Computed values

At the GGA-PBE level, Sn3In2Ag2Au3 (space group C2/m) shows a formation energy per atom of 0.02 eV per atom.